Computed values

Σ33 (714)[11-2] symmetric tilt grain boundary in CsCl-type RuAl
functional: r2SCAN meta-GGA
nearest-neighbor Al-Al distance (shortest): 2.54 Å
d_min(Al-Ru): 2.36 Å
nearest-neighbor Ru-Ru distance (shortest): 2.39 Å

WO2Cl2 + N2H4 → WO(NH2NH)(OH)Cl2 (addition, gas phase)
functional: ωB97M-V//ωB97X-D3(BJ)
remark: not checked against measurements
enthalpy change of the reaction at 298 K: -64.3 kJ mol⁻¹
reaction free energy ΔG at 100 °C and 1 bar: 0.9 kJ mol⁻¹
reaction free energy ΔG at 200 °C and 1 bar: 18.2 kJ mol⁻¹
reaction free energy ΔG at 300 °C and 1 bar: 35.2 kJ mol⁻¹
reaction free energy ΔG at 400 °C and 1 bar: 51.8 kJ mol⁻¹

cubic GaLi2Pt in #216
functional: r2SCAN meta-GGA
remark: not checked against measurements
Ga p contribution to the projected density of states at the Fermi level: 53 %

the reaction CH3CH2CH* → CH3CH2C* + H* on Mo(110)
functional: r2SCAN+rVV10//rev-vdW-DF2
remark: not checked against measurements
reaction energy with each species adsorbed separately: -0.82 eV

gas-phase dissociative ionization e⁻ + TaO(OMe) → TaO⁺ + OCH3 + 2 e⁻
functional: CCSD(T)//ωB97X-D3(BJ)
remark: not checked against measurements
thermochemical threshold at 0 K: 12.65 eV

PH2_ad → PH_ad + H_ad on PtSi (011) (Si-terminated, axes b < a < c)
functional: harmonic transition-state theory on rev-vdW-DF2
remark: this method missed its lab check on barriers; the barrier may be too low, as DFT didn't follow the whole path
log10(k_1/s⁻¹), forward step, T = 200 °C: 3.9
log10(k_1/s⁻¹), forward step, T = 300 °C: 5.3
log10(k_1/s⁻¹), forward step, T = 400 °C: 6.4
log10 of the reverse rate constant in s⁻¹ at 300 °C, per site at unit coverages: 4.1

cubic Ta in #229, uniaxial deformation normal to the (110) planes, Poisson effect suppressed
functional: r2SCAN meta-GGA
remark: past the first instability in r2SCAN
in-plane normal stress σ_[001] at σ_max (+ for tension): 23.5 GPa
in-plane normal stress component orthogonal to [001] at the stress maximum (positive if tensile): 20.9 GPa
shortest Ta–Ta bond length at peak stress among bonds present in the unstrained crystal: 2.86 Å
maximum Ta-Ta distance at maximum stress among pairs that are neighbors at zero strain: 3.89 Å

CrOCl3⁻ + Cl dissociation channel of electron attachment to an isolated CrOCl4 molecule
functional: PBE0-D3(BJ)//ωB97X-D3(BJ)
remark: not checked against measurements
thermochemical threshold at 0 K: -3.66 eV

initially bare Al(111), after adsorbing 4.8 Cl per nm², removal of one surface atom as AlCl(g), 0.83 nm² cell
functional: r2SCAN+rVV10
remark: not checked against measurements; a rebuilt layer, which a real surface needn't reach; an upper bound
ΔE_rem (minimum over sites found, any ligands supplied by the surface): 2.65 eV

reaction Ru(CO)4(g) + e⁻ → Ru(CO)3⁺(g) + CO(g) + 2e⁻
functional: ωB97M-V//ωB97X-D3(BJ)
remark: not checked against measurements; unsure, as CCSD(T) disagrees
thermochemical threshold at 0 K: 8.77 eV

gaseous Ru(C4H6)(CO)2, name: (butadiene)dicarbonylruthenium
functional: binary-encounter-Bethe (BEB) theory on Hartree-Fock orbitals with an ωB97M-V threshold
remark: not checked against measurements; Hartree-Fock's electronic state may differ from DFT's
peak electron-impact total ionization cross section (TICS): 19.6 Å²
incident electron energy at maximum ionization cross section: 82 eV

a-Al2O3 with an OH site density of 7.2 sites/nm², Mo(CO)6 adsorbed on a full inhibitor layer of methanethiol (bound by MeSH + OH* → CH3S* + H2O; 4.5 per nm²), surface cell area 1.11 nm²
functional: optB88-vdW//r2SCAN+rVV10
remark: not checked against measurements; includes a rearrangement of the surface; one patch of a glass that a learned potential made; the slab has a lower form
molecular adsorption energy (negative if bound): -0.82 eV

gaseous TiOI, name: iodooxotitanium
functional: PBE0-D3(BJ)//ωB97X-D3(BJ)
remark: not checked against measurements; not a one-electron transition, so may not be a spectrum's first strong band; probably a little low, as the bonds to iodine come out too short
VEA: 1.51 eV

dissociation of adsorbed SiH2SiH2 into 2 adsorbed SiH2 on the Si-terminated TaSi2(10-12) surface
functional: rev-vdW-DF2
remark: this method missed its lab check; an adsorbate has partly split
reaction barrier measured from the adsorbed reactant: 0.24 eV

NH adlayer on the Si-terminated C54 TiSi2(111) surface, supercell area of 1.36 nm²
functional: rev-vdW-DF2
remark: the surface itself rearranges
eΦ at an adsorbate coverage of 13.2 per nm²: 2.78 eV
q_Bader per adsorbate (average, 13.2 nm⁻²): -1.51 e
eΦ at an adsorbate coverage of 15.4 per nm²: 2.96 eV
q_Bader per adsorbate (average, 15.4 nm⁻²): -1.49 e
eΦ at an adsorbate coverage of 16.1 per nm²: 2.94 eV
q_Bader per adsorbate (average, 16.1 nm⁻²): -1.48 e

hydrogenated amorphous silicon carbon nitride (SiCN:H) with 39 at.% H (model composition Si36N22C28H54), one Xe atom, at rest in the lowest-energy site of one cell, centered 2.69 Å from the nearest atom of the pristine glass, shortest contact Xe–H 2.78 Å
functional: r2SCAN+rVV10
remark: the glass is a bond-switching model
Bader atomic charge Q(Xe): 0.03 e
greatest distance moved by any atom of the glass: 0.13 Å
energy cost of deforming the glass: 0.03 eV